First-principles data

a dielectric-dependent hybrid + SOC predicts that the β-(In$_{x}$Ga$_{1-x}$)$_{2}$O$_{3}$ (x = 0.125)/β-Al$_{0.25}$In$_{0.5}$Ga$_{1.25}$O$_{3}$ heterojunction, coherently strained to (010)-oriented β-Al$_{0.25}$In$_{0.5}$Ga$_{1.25}$O$_{3}$ has a barrier height for electrons going from the first layer to the second layer of -0.00547 eV, a calculated E$_{g}$(first layer) of 4.65 eV and a calculated E$_{g}$(second layer) of 4.54 eV.

HSE06 + SOC predicts that the germanium/ZnS$_{1-x}$Se$_{x}$ (x = 0.625) heterojunction, coherently strained to (110)-oriented Ge (remark: this method failed a lab check: barrier for electrons) has a barrier height for electrons going from the first layer to the second layer of 0.00189 eV.

HSE06 + SOC predicts that the Al$_{x}$Ga$_{1-x}$Sb (x = 0.8125)/Al$_{x}$Ga$_{1-x}$Sb (x = 0.3125) heterojunction, coherently strained to (001)-oriented Al$_{0.3125}$Ga$_{0.6875}$Sb has a barrier height for electrons going from the first layer to the second layer of -0.214 eV, a barrier height for holes going from the first layer to the second layer of -0.221 eV, a calculated E$_{g}$(first layer) of 1.40 eV and a calculated E$_{g}$(second layer) of 0.963 eV.

HSE06 + SOC gives the gallium antimonide/In$_{0.5625}$Ga$_{0.4375}$As$_{0.3125}$Sb$_{0.6875}$ heterojunction, coherently strained to (001)-oriented GaSb a barrier height for electrons going from the first layer to the second layer of -0.419 eV, a barrier height for holes going from the first layer to the second layer of 0.0399 eV, a calculated E$_{g}$(first layer) of 0.589 eV and a calculated E$_{g}$(second layer) of 0.210 eV.

HSE06 + SOC predicts that the In$_{x}$Ga$_{1-x}$As (x = 0.125)/Al$_{0.25}$Ga$_{0.75}$As$_{0.875}$Sb$_{0.125}$ heterojunction, coherently strained to (001)-oriented GaAs has a barrier height for electrons going from the first layer to the second layer of 0.363 eV, a barrier height for holes going from the first layer to the second layer of -0.0280 eV, a calculated E$_{g}$(first layer) of 1.09 eV and a calculated E$_{g}$(second layer) of 1.42 eV.

HSE06 + SOC predicts that AlAs0.0625P0.9375/AlAs on GaAs(001) has a barrier height for electrons going from the first layer to the second layer of 0.417 eV, a barrier height for holes going from the first layer to the second layer of -0.316 eV, a calculated E$_{g}$(first layer) of 1.87 eV and a calculated E$_{g}$(second layer) of 1.97 eV.

HSE06 + SOC predicts that the AlAs$_{1-x}$Sb$_{x}$ (x = 0.25)/gallium arsenide heterojunction, coherently strained to (001)-oriented GaAs has a barrier height for electrons going from the first layer to the second layer of -0.0131 eV, a barrier height for holes going from the first layer to the second layer of -0.0882 eV, a calculated E$_{g}$(first layer) of 1.41 eV and a calculated E$_{g}$(second layer) of 1.30 eV.

a dielectric-dependent hybrid + SOC gives the β-Al$_{0.5}$In$_{0.25}$Ga$_{1.25}$O$_{3}$/β-(Al$_{x}$Ga$_{1-x}$)$_{2}$O$_{3}$ (x = 0.375) heterojunction, coherently strained to (001)-oriented β-Ga$_{2}$O$_{3}$ a barrier height for electrons going from the first layer to the second layer of 0.452 eV, a calculated E$_{g}$(first layer) of 5.16 eV and a calculated E$_{g}$(second layer) of 5.71 eV.

HSE06 + SOC gives the In$_{0.4375}$Al$_{0.125}$Ga$_{0.4375}$As/In$_{0.25}$Ga$_{0.75}$As$_{0.8125}$P$_{0.1875}$ heterojunction, coherently strained to (001)-oriented GaAs a barrier height for electrons going from the first layer to the second layer of 0.0685 eV, a barrier height for holes going from the first layer to the second layer of 0.0952 eV, a calculated E$_{g}$(first layer) of 1.00 eV and a calculated E$_{g}$(second layer) of 1.17 eV.

a dielectric-dependent hybrid + SOC gives the YSc$_{x}$In$_{1-x}$O$_{3}$ (x = 0.25)/barium titanate heterojunction, coherently strained to (001)-oriented YSc$_{0.25}$In$_{0.75}$O$_{3}$ (remark: this method failed a lab check: barrier for electrons) a barrier height for electrons going from the first layer to the second layer of -1.94 eV.

HSE06 + SOC gives Ge/Si0.78125Ge0.21875 on Si(001) a barrier height for electrons going from the first layer to the second layer of -0.330 eV, a barrier height for holes going from the first layer to the second layer of 0.830 eV, a calculated E$_{g}$(first layer) of 0.455 eV and a calculated E$_{g}$(second layer) of 0.956 eV.

HSE06 + SOC predicts that the In$_{x}$Ga$_{1-x}$As (x = 0.3125)/In$_{0.125}$Ga$_{0.875}$As$_{0.75}$P$_{0.25}$ heterojunction, coherently strained to (001)-oriented In$_{0.125}$Al$_{0.875}$As has a barrier height for electrons going from the first layer to the second layer of 0.265 eV, a barrier height for holes going from the first layer to the second layer of 0.119 eV, a calculated E$_{g}$(first layer) of 0.839 eV and a calculated E$_{g}$(second layer) of 1.22 eV.